| formula | space group | case | theory | remark | result | experiment |
|---|---|---|---|---|---|---|
| Cd₃SSeTe | Imm2 | (100) surface plane, 4.4-Å-thick slab | DFT-PBE | - | EA 3.78 eV | - |
| 2H-niobium(IV) selenide | P6₃/mmc | 2D sheet, 2-layer-thick film | r2SCAN+D3(BJ) | - | average nearest-neighbour interatomic distance 2.597 Å; z_max − z_min of the atomic positions 9.651 Å; mean spacing of neighbouring layers 6.320 Å | - |
| SnCuO₂ | P4mm | 2D sheet, 1-layer slab | vdW-DF-cx | doubtful | density of states N(E) averaged over approximately EF ± 0.2 eV 0.249 states/eV per atom | - |
| kyanite (Al₂SiO₅) | - | Pb-on-Al substitution (site 3 of 4), 1 in every 8 substituted | DFT-PBEsol | - | energy of substitution 7.96 eV | - |
| ordered In₀.₂Ga₀.₈P | R3m | (112̄0) surface plane, 5.9-Å-thick slab | DFT-PBEsol | - | ionization potential (IP) 5.37 eV | - |
| Hf₄Al₂CN | P3̄m1 | - | rev-vdW-DF2 | - | density of states N(E) averaged over approximately EF ± 0.4 eV 0.322 states/eV per atom | - |
| TaNbC | P3m1 | neutral native Ta interstitial, 27-atom host supercell | DFT (LDA) | - | density of states N(E) averaged over approximately EF ± 0.4 eV 0.411 states/eV per atom | - |
| A15 V₃Al | - | Zn-on-Al substitution, 1 in every 8 substituted | TPSS | doubtful: it includes the strain energy of another functional's geometry | energy of substitution 0.69 eV | - |
| CoFe | P3m1 | Ni substituting for Co (site 2 of 3), 8.33% Ni | BLYP | - | density of states N(E) averaged over approximately EF ± 0.4 eV 1.315 states/eV per atom; electron spin polarization in an energy window around EF -15.97 %; net magnetic moment of the simulation cell (spin only) 43.7 μB; highest spin magnetic moment among all atomic sites 2.284 μB | - |
| HAlSO | - | 2D sheet | DFT-PBEsol | - | EA 2.33 eV | - |
| MgZn₅O₆ | C2 | (100) surface plane, 14.5-Å-thick slab | DFT-PBEsol | - | EA 4.87 eV | - |
| dhcp Co | P63/mmc | (0001) surface, 9.9 Å film | DFT-PBEsol | - | surface formation energy 2.51 J m⁻² | Co (phase not stated): mean surface energy 2.282 J/m² (high temperature, printed temperature unit doubtful) |
| Sn₃SeTe₂ | P3̄m1 | neutral native Te interstitial, 24-atom supercell, elemental reference states | SevenNet-l3i5 (machine-learned potential) | - | E_f 1.85 eV | - |
| SrCuSb | P6₃/mmc | - | DFT-PBE | doubtful | density of states N(E) averaged over approximately EF ± 0.2 eV 0.087 states/eV per atom | - |
| Ga₆PAs₃Sb₂ | Pmm2 | neutral Ga vacancy defect (site 3 of 6), 24-atom supercell, elemental reference states | DFT-PBE | - | E_f 3.18 eV | - |
| CaMgTe2 | P3m1 | neutral Mg interstitial, under +1.2% of biaxial strain in the (0001) plane, 36-atom cell, from the pure elements | DFT-PBEsol | - | E_f 1.13 eV | - |